First-principles data

We ran LAK on r²SCAN geometries on an In atom (bonded to 5 O; 3.84 Å from the defect) at interstitial H (charge -1; as H on metal; nearest metals Zn at 1.7 Å, Zn at 1.9 Å, In at 2.3 Å, Ga at 2.4 Å and Zn at 3.1 Å) in non-crystalline In–Ga–Zn oxide with [In]:[Ga]:[Zn] = 5:1:3 (remark: such values missed their lab check, which had only other elements; a learned potential made the glass; usually not the lowest form at this charge) and found that its quadrupole coupling constant C_Q of ¹¹⁵In is 297 MHz.
We ran HISS on Si on C's site near the interface of nitrided SiO2 on the polar faces of 4H-SiC (0.7 Å into the 4H-SiC from interface 1, the Si face, (0001), of 4H-SiC against nitrided SiO2, at a site bonded to 4 Si) (remark: one site in one model; one charge is only metastable; includes a wider rearrangement of the stack; its rebonding leaves an atom further out short of a bond; the same calculation in HSE06 missed its lab check) and found that its (+3/+2) charge transition level above the VBM of 4H-SiC is -0.23 eV.
We ran r²SCAN+rVV10 on r²SCAN geometries on a single interstitial La atom in a-CaMgSi2O6 (defect charge +3, EF at mid-gap, mean over cells (lowest-energy site in each)) (remark: not checked against measurements; a learned potential made the glass) and found that its E_sol (ref. bulk La) is -4.59 eV and its solution energy (atomic La reference) is -8.81 eV.
We ran DFT-r2SCAN on In on Al's site in alpha-Al2O3 [R-3c] (net spin 1 μB at charge +1 and 0 μB at charge 0) (remark: one charge would lose its carrier to a band; depends on the cell's size) and found that its ΔQ in the one-dimensional configuration coordinate diagram (+1/0) is 0.39 amu^½ Å and its maximum displacement of any atom between the q = +1 and q = 0 geometries is 0.03 Å.
When Al3Hf [I4/mmm] (0.2 at.% excess Hf, D022 structure) is calculated with r²SCAN + dilute-defect thermodynamics (remark: this method missed its lab check on diffusion in compounds; a lower path may exist), the effective activation energy for divacancy-mediated diffusion along the c axis at 300 °C (formation + migration) is 6.85 eV and the c-axis effective activation energy for diffusion mediated by Hf interstitials at 300 °C, E_f + Em is 3.99 eV.
When a C atom (in a molecule with no bond to the surface; bonded to H, C and 2 Co) of intact adsorbed dicobalt hexacarbonyl tert-butylacetylene on β-Si3N4(0001) (6.0 NH2/nm², 6.0 NH/nm²) (adsorbed at an areal density of 0.67/nm²) is calculated with r²SCAN+rVV10, the d(C–H) is 1.08 Å, the carbon–carbon bond length is 1.34 Å, the d(C–Co) is 1.95 Å and the height above the topmost non-hydrogen atom of the adsorbate-free surface is 2.3 Å.
When gaseous TaO(OH)(OtBu)2⁺ (doublet, cation of: bis(tert-butoxo)(hydroxo)oxotantalum) is calculated with ωB97X-D3(BJ), the Hirshfeld spin on the coordinated OH group is 0.00 and the Hirshfeld spin population on each tert-butoxo ligand is 0.04.
We ran r²SCAN+rVV10 on the reaction SnH4(g) → SnH3* + H* (dissociative adsorption) at the two atoms of the upper terrace's last dimer (bare Si and bare Si) on clean, stepped (001) surface of silicon (2×1, SB steps, rebonded edge) (surface supercell of 4.73 nm²) (remark: the steps were kept buckled, though a level form with spins is lower in some methods) and found that its Sn-Si bond length of the newly formed bond in the product is 2.57 Å and its H-Si bond length of the newly formed bond in the product is 1.49 Å.